Relaxed structures from a DFT study of these cases:
- interstitial B in Ta (Im-3m)
- a neutral Ta vacancy in Ta (Im-3m)
- B trapped at a vacancy in Ta (Im-3m)
- B migration by the interstitial mechanism in Ta (Im-3m)

They can include metastable forms, forms that only their symmetry keeps from distorting, and reference structures, such as a clean host or a free molecule. Many lattices were held, and may come from another functional. Learned potentials proposed many of the starting structures, and made any amorphous part.

A supercell (1 B and 108 Ta atoms), relaxed in r2SCAN:
109
Lattice="9.9226 -9.9226 0 9.9226 0 -9.9226 9.9226 0 9.9226" pbc="T T T"
Ta 13.225 -3.298 -9.915
Ta 17.743 -8.269 -8.268
B 19.845 -8.269 -8.267
Ta 14.843 -4.945 -8.268
Ta 11.601 -1.638 -8.268
Ta 19.846 -9.873 -6.664
Ta 16.447 -6.558 -6.557
Ta 9.923 -3.278 -6.612
Ta 13.224 -3.298 -6.62
Ta 13.321 -0.057 -6.557
Ta 18.167 -8.269 -4.976
Ta 21.524 -8.269 -4.976
Ta 11.563 -4.954 -4.952
Ta 14.868 -4.954 -4.953
Ta 18.189 -4.959 -4.958
Ta 8.266 -1.656 -4.958
Ta 11.58 -1.656 -4.958
Ta 14.901 -1.661 -4.953
Ta 14.843 -8.269 -4.944
Ta 13.225 -9.917 -3.296
Ta 16.544 -9.917 -3.316
Ta 23.147 -9.917 -3.316
Ta 9.923 -6.613 -3.277
Ta 13.225 -6.621 -3.296
Ta 16.544 -6.621 -3.316
Ta 19.846 -6.613 -3.336
Ta 23.147 -6.621 -3.316
Ta 6.62 -3.308 -3.306
Ta 9.923 -3.308 -3.306
Ta 13.226 -3.308 -3.306
Ta 16.543 -3.308 -3.306
Ta 9.923 -0.003 -3.336
Ta 14.925 -8.269 -1.668
Ta 18.214 -8.269 -1.675
Ta 21.477 -8.269 -1.675
Ta 24.766 -8.269 -1.669
Ta 8.266 -4.959 -1.655
Ta 11.58 -4.959 -1.655
Ta 14.9 -4.955 -1.66
Ta 18.206 -4.954 -1.66
Ta 21.485 -4.954 -1.66
Ta 4.978 -1.661 -1.66
Ta 8.283 -1.662 -1.66
Ta 11.563 -1.662 -1.66
Ta 14.868 -1.661 -1.66
Ta 18.189 -1.656 -1.655
Ta 11.601 -8.269 -1.636
Ta 13.321 -6.559 -0.056
Ta 3.398 -0.057 -0.055
Ta 16.447 -0.057 -0.056
Ta 16.579 -6.602 -0.012
Ta 19.846 -6.61 -0.004
Ta 23.111 -6.602 -0.012
Ta 6.621 -3.318 0.007
Ta 9.923 -3.337 -0.001
Ta 13.225 -3.318 0.007
Ta 16.544 -3.298 0.007
Ta 19.845 -3.278 -0.001
Ta 6.657 -0.014 -0.012
Ta 9.923 -0.005 -0.004
Ta 13.189 -0.014 -0.012
Ta 9.923 -9.873 0.051
Ta 9.923 -6.666 0.051
Ta 12.024 -8.269 1.655
Ta 14.974 -8.269 1.655
Ta 18.203 -8.269 1.655
Ta 21.488 -8.269 1.655
Ta 24.717 -8.269 1.655
Ta 8.245 -4.978 1.655
Ta 11.601 -4.978 1.655
Ta 14.925 -4.946 1.655
Ta 18.214 -4.939 1.655
Ta 21.477 -4.939 1.655
Ta 5.003 -1.67 1.655
Ta 8.291 -1.677 1.655
Ta 11.555 -1.677 1.655
Ta 14.843 -1.67 1.655
Ta 18.167 -1.638 1.655
Ta 9.923 -6.665 3.259
Ta 16.58 -6.602 3.322
Ta 19.846 -6.61 3.314
Ta 23.111 -6.602 3.322
Ta 6.622 -3.318 3.303
Ta 9.923 -3.337 3.311
Ta 13.225 -3.318 3.303
Ta 16.544 -3.298 3.303
Ta 6.657 -0.013 3.322
Ta 9.923 -0.005 3.314
Ta 13.189 -0.013 3.322
Ta 13.321 -6.559 3.366
Ta 16.447 -0.057 3.366
Ta 14.926 -8.269 4.978
Ta 18.214 -8.269 4.985
Ta 21.478 -8.269 4.985
Ta 11.58 -4.959 4.965
Ta 14.9 -4.955 4.97
Ta 18.206 -4.954 4.97
Ta 8.283 -1.662 4.97
Ta 11.563 -1.662 4.97
Ta 14.868 -1.661 4.97
Ta 16.544 -9.917 6.626
Ta 16.544 -6.621 6.626
Ta 9.923 -3.308 6.616
Ta 13.226 -3.308 6.616
Ta 9.923 -0.003 6.646
Ta 18.167 -8.269 8.286
Ta 14.868 -4.954 8.263
Ta 11.58 -1.656 8.268
Ta 16.447 -6.558 9.867

A supercell (1 B and 107 Ta atoms), relaxed in r2SCAN:
108
Lattice="9.9226 -9.9226 0 9.9226 0 -9.9226 9.9226 0 9.9226" pbc="T T T"
Ta 11.493 -1.559 -8.364
Ta 18.217 -8.289 -8.29
Ta 14.874 -4.952 -8.271
Ta 16.548 -9.922 -6.612
Ta 19.818 -9.921 -6.584
Ta 13.227 -6.61 -6.61
Ta 16.538 -6.611 -6.612
Ta 19.841 -6.628 -6.628
Ta 13.209 -3.288 -6.633
Ta 14.874 -8.271 -4.952
Ta 18.189 -8.263 -4.964
Ta 21.499 -8.271 -4.976
Ta 11.569 -4.961 -4.961
Ta 14.876 -4.96 -4.96
Ta 18.195 -4.96 -4.96
Ta 8.267 -1.658 -4.965
Ta 11.576 -1.65 -4.976
Ta 14.876 -1.65 -4.969
Ta 13.209 -6.633 -3.288
Ta 16.534 -6.618 -3.302
Ta 19.852 -6.616 -3.305
Ta 6.611 -3.303 -3.302
Ta 9.93 -3.306 -3.306
Ta 13.228 -3.311 -3.311
Ta 16.54 -3.307 -3.307
Ta 19.842 -3.292 -3.292
Ta 3.281 0 -3.273
Ta 6.616 0 -3.302
Ta 9.934 0 -3.295
Ta 13.237 0 -3.312
Ta 14.879 -8.26 -1.662
Ta 18.2 -8.272 -1.651
Ta 24.831 -8.268 -1.654
Ta 8.268 -4.965 -1.658
Ta 11.577 -4.976 -1.651
Ta 18.19 -4.957 -1.658
Ta 21.5 -4.947 -1.651
Ta 4.956 -1.662 -1.662
Ta 8.278 -1.65 -1.651
Ta 14.909 -1.654 -1.654
Ta 11.492 -8.364 -1.559
Ta 21.516 -8.274 -1.649
Ta 14.875 -4.969 -1.65
Ta 11.594 -1.648 -1.649
Ta 18.224 -1.624 -1.625
Ta 26.496 -9.921 0.002
B 29.171 -9.915 0.019
Ta 6.627 -6.613 0.001
Ta 9.896 -6.582 0.002
Ta 13.204 -6.648 0
Ta 16.539 -6.62 0
Ta 19.857 -6.627 0
Ta 23.159 -6.61 0
Ta 3.281 -3.273 0
Ta 6.616 -3.302 0
Ta 9.934 -3.295 0
Ta 13.237 -3.312 0
Ta 16.551 -3.307 0.001
Ta 19.819 -3.342 0.002
Ta 3.398 0.001 0.001
Ta 6.621 0 0
Ta 9.935 0.001 0
Ta 13.248 0 0
Ta 11.493 -8.362 1.56
Ta 21.517 -8.273 1.649
Ta 11.594 -1.649 1.648
Ta 18.219 -1.63 1.631
Ta 14.879 -8.26 1.663
Ta 18.2 -8.272 1.65
Ta 24.83 -8.267 1.656
Ta 8.267 -4.963 1.659
Ta 11.576 -4.976 1.651
Ta 14.875 -4.97 1.651
Ta 18.189 -4.958 1.659
Ta 21.5 -4.946 1.651
Ta 4.956 -1.662 1.663
Ta 8.278 -1.65 1.65
Ta 14.908 -1.655 1.655
Ta 13.209 -6.634 3.289
Ta 16.534 -6.62 3.303
Ta 19.852 -6.617 3.306
Ta 6.611 -3.301 3.304
Ta 9.93 -3.305 3.306
Ta 13.227 -3.312 3.312
Ta 16.538 -3.309 3.31
Ta 19.842 -3.293 3.294
Ta 3.281 0 3.274
Ta 6.616 0 3.303
Ta 9.934 0 3.295
Ta 13.237 0 3.312
Ta 14.875 -8.272 4.954
Ta 18.19 -8.264 4.964
Ta 21.5 -8.271 4.976
Ta 11.569 -4.961 4.962
Ta 14.876 -4.961 4.962
Ta 18.194 -4.961 4.962
Ta 8.267 -1.658 4.965
Ta 11.577 -1.651 4.976
Ta 14.874 -1.65 4.971
Ta 19.82 -9.921 6.578
Ta 13.228 -6.611 6.611
Ta 16.539 -6.614 6.614
Ta 19.842 -6.63 6.63
Ta 13.209 -3.288 6.635
Ta 6.629 0.001 6.616
Ta 18.222 -8.294 8.296
Ta 14.875 -4.953 8.273
Ta 11.492 -1.557 8.365
